First-principles data

Crystal, Case, Method, Remark, Solution energy of boron with respect to gaseous BH3 less 3/2 H2 (exothermic negative) [eV], Relative energy vs. surface B [eV]
B at a subsurface interstitial site of Si-terminated tetragonal MoSi2(112), "B coverage of 1.2 atoms/nm², most favorable site at most 2.15 Å beneath the surface", r²SCAN+rVV10 on rescaled rev-vdW-DF2 geometries, the same calculation in rev-vdW-DF2 missed its lab check on pure metals, -0.45, -0.62